Simulation summary

Formula, Symmetry, Method, Magnetic polarization J [T]
YbTl2LiCl6, P21/c, r2SCAN+rVV10, 0.045
RhSr4O6, R-3c, r²SCAN, 0.072